DD-RSH-CAM gives the point defect O$_{Ge}$ in Ge (remark: an unsure finite-size correction; a charge may not be stable; not converged with the cell's size; spin-orbit coupling matters here, and is left out; a less sure level; this method missed its lab check) a trap level E$_{t}$ − E$_{v}$ (-/2-) of 0.51 eV and a trap depth E$_{c}$ − E$_{t}$ (-/2-) of 0.20 eV. rev-vdW-DF2 gives CH2C(O)CHCHCHC adsorbed on Rh(211) an adsorbate net charge from Bader charge analysis of -0.86 e, a work function change upon adsorption at one adsorbate per 1.07 nm² of -0.31 eV and an upper end of the adsorbate's harmonic vibrational spectrum of 3099 cm⁻¹. ωB97M-V//r2SCAN+rVV10 predicts that the reaction SiHCl3(g) + H* → SiHCl2* + HCl(g) (exchange with a surface group; the two bonds swap partners) at a surface Si atom on Si(001)-2x1:H (cell cross-section 2.36 nm² parallel to the surface) (remark: not checked against measurements) has an E$_{ads}$ of the unreacted molecule (negative = bound) of -0.38 eV, a reaction energy after desorption of the gaseous product, relative to the separated reactants of 0.55 eV, an E(adsorbed products) − E(separated reactants), before desorption of 0.36 eV and a desorption energy E$_{des}$ (gaseous product) of 0.19 eV. scalar-relativistic r2SCAN gives a two-atom system of uncharged Br and Ru in free space (lowest electronic state found, interaction energy divided by the bare nuclear Coulomb repulsion) (remark: not checked against measurements) a screening function at r = 1.3 Å of 0.00257, a screening function at r = 1.4 Å of 0.00171, a screening function at r = 1.5 Å of 0.00109, a screening function at r = 1.6 Å of 0.000634, a screening function at r = 1.8 Å of 7.82e-05 and a screening function at r = 2 Å of -0.000194. rev-vdW-DF2//r2SCAN+rVV10 predicts that the etch step (*N)2(*NH)SnF + H2O(g) → (*N)2SnF(OH)···*NH2 (H2O adding across the Sn-N back bond (to *NH); Sn in place of the reacting Si atom) on β-Si$_{3}$N$_{4}$(0001) with 6.0 × 10¹⁴ NH$_{2}$/cm² and 6.0 × 10¹⁴ NH/cm² (computational cell spanning 1.50 nm² in the surface plane) (remark: not checked against measurements) has an adsorption energy ΔE$_{ads}$ of the unreacted species (more negative = more strongly bound) of -0.43 eV and a relative energy of the product (separated reactants = 0) of -0.79 eV. harmonic transition-state theory on r2SCAN+rVV10//rev-vdW-DF2 gives NH* + O* → OH* + N* on Ni(111) (remark: the same calculation in rev-vdW-DF2 missed its lab check on barriers) a log10 of the forward rate constant in s⁻¹ at 200 °C, per site at unit coverages of -2.2, a log10 of the forward rate constant in s⁻¹ at 300 °C, per site at unit coverages of 0.5, a log10 of the forward rate constant in s⁻¹ at 400 °C, per site at unit coverages of 2.4 and a log10 of the reverse rate coefficient in s⁻¹ per surface site at 300 °C, for unit coverages of the reacting species of 3.6. PBE0-D3(BJ)//ωB97X-D3(BJ) gives the gas-phase dissociative electron attachment e⁻ + Hmmp → CH3OCH2C(CH3)OH + CH3⁻ (parent molecule: 1-methoxy-2-methyl-2-propanol) (remark: not checked against measurements) a thermodynamic energy threshold E$_{thr}$ at 0 K of 3.50 eV. B2GP-PLYP-D3(BJ)//ωB97X-D3(BJ) predicts that gaseous ZnMe(NSi2H6) (name: (disilylamido)(methyl)zinc) (remark: not checked against measurements) has a VIE of 9.28 eV, an adiabatic ionization energy of 8.73 eV, an electron affinity E(optimized neutral) − E(optimized anion) of 0.10 eV and a first VDE of the corresponding monoanion of 1.32 eV. transition-state theory on r2SCAN+rVV10 gives the reaction [C4H9O3P]H* + Hf(NMe2)4 → [C4H9O3P]Hf(NMe2)3* + HNMe2 (Hf(NMe2)4 = tetrakis(dimethylamido)hafnium) at a full inhibitor layer of butylphosphonic acid (bound by BuPO3H2 + OH* → PC4H10O3* + H2O; 5.4 per nm²) on a-Al$_{2}$O$_{3}$ slab with 7.2 surface OH per nm² (in-plane cell area 1.11 nm², pressure of the gas 10 Pa) (remark: not checked against measurements; a chelated product may be lower; a product has no bond to the surface, and might desorb; one patch of a glass that a learned potential made; other bonds change too; the reference layer relaxed to a lower form; the slab has a lower form; with estimated vibrations) an Arrhenius activation energy for product desorption into the gas phase at 250 °C of 0.64 eV, a log10 of the pre-exponential factor for product desorption in s⁻¹ at 250 °C of 16.8 and a log10 of the rate coefficient for desorption of the gaseous product in s⁻¹ at 250 °C of 10.7. GGA-PBEsol gives CaZrO$_{3}$ perovskite ((001) film, 0% biaxial epitaxial strain, Pnma, a$_{pc}$ ≤ b$_{pc}$) (remark: the same calculation in r2SCAN+rVV10 missed its lab check; r2SCAN+rVV10 missed a lab check of how strain shifts anatase's soft mode) a soft-mode frequency (E ∥ a) of 174 cm⁻¹, a soft-mode frequency ω$_{s}$ in the b direction of 87 cm⁻¹, a wavenumber of the soft transverse optical phonon polarised along c of 174 cm⁻¹, a soft-mode fraction of the ionic dielectric constant along a of 0.18, a ratio of the soft-mode dielectric strength to the ionic permittivity along b of 0.64 and a soft-mode share of the c-axis lattice permittivity of 0.19. r2SCAN ΔSCF on r2SCAN+rVV10 geometries gives a Si atom (bonded to C and 3 Cl) of intact adsorbed Si(nPr)Cl3 on pristine Ru(0001) (surface coverage 0.99 nm⁻²) (remark: not checked against measurements; at best metastable, as a reacted form is lower) a core-level Si 2p3/2 binding-energy shift (relative to Si bonded to C and 3 Cl in gaseous Si(nPr)Cl3, after adding the adsorbate-free surface's work function) of -1.06 eV, an initial-state part of the Si 2p3/2 shift (relative to Si bonded to C and 3 Cl in gaseous Si(nPr)Cl3, after adding the adsorbate-free surface's work function) of 1.38 eV and a final-state (screening) part of the Si 2p3/2 shift (relative to Si bonded to C and 3 Cl in gaseous Si(nPr)Cl3, after adding the adsorbate-free surface's work function) of -2.44 eV. RPBE//rev-vdW-DF2 gives TiI4 adsorbate on Al3Ti(110), Al-terminated (remark: the same calculation in rev-vdW-DF2 missed its lab check) an adsorption energy ΔE$_{ads}$ (exothermic negative) of -1.05 eV and a ΔE$_{f}$ (vs. Ti(s), HI(g), H$_{2}$(g)) of -5.42 eV.